Simulation summary

amorphous InGaZnO4 of low density (5.24 g/cm³), O atom (bonded to 3 Ga; to 3 Ga and 1 Zn without the defect; 2.69 Å from the defect) at an O vacancy holding one H (charge +1; as H on metal; the missing O was bonded to 2 In and 1 Ga; nearest metals In at 2.0 Å, Ga at 2.0 Å, In at 2.1 Å, Ga at 3.0 Å and In at 3.5 Å); r2SCAN (remark: not checked against measurements; a learned potential made the glass; without the cell's charged background, about 0.2 eV higher per unit of positive charge; with the core hole its sign may differ); O 1s binding energy shift in the initial-state approximation, relative to the O mean in the pristine film: 0.93 eV; ΔE_B(O 1s, initial state) with respect to the same site in the defect-free cell: 0.05 eV